First-principles data

With one-shot HSE06 on r2SCAN+rVV10 orbitals and geometries, we obtain for a free-standing (111) film of 2 cation layers cut from polar orthorhombic (Pca21) HfO2 (polar axis c, with 1 × (OH⁻ added on the positive face and H⁺ added on the negative face) per 45 Å² cell) (remark: this method missed its lab check; sensitive to the arrangement of H; the k-mesh can miss a band edge) an ionization energy (IE) from the bulk VBM at the face with positive polarization charge of 8.09 eV and an ionization energy from the bulk VBM at the negative polar surface of 7.32 eV.

Calculations on a free-standing (111) slab of polar orthorhombic (Pca21) Hf0.5Zr0.5O2 with 2 cation layers (polar axis c, Hf and Zr in alternate planes, with 4 × (O replaced by 2 F) on each face per 45 Å² cell) with HSE06 on r2SCAN+rVV10 geometries (remark: not checked against measurements; it may have no barrier to the lower form; only metastable; the k-mesh can miss a band edge) yield an ionisation energy EI on the P+ side of 10.35 eV, an ionisation energy I of the surface with negative bound charge of 10.81 eV, an electron affinity (positive polarization face) of 4.68 eV, a P− surface electron affinity of 5.14 eV and a calculated band gap Eg (counting any surface states) of 5.67 eV.

Calculations on a free-standing (011) slab of monoclinic (P21/c) ZrO2 with 7 cation layers (bare) with one-shot HSE06 on r2SCAN+rVV10 orbitals and geometries (remark: this method missed its lab check; the k-mesh can miss a band edge) yield a bulk-based ionization potential (IP) of the surface with higher E_vac of 7.41 eV and an IP (bulk VBM, lower-vacuum-level side) of 7.02 eV.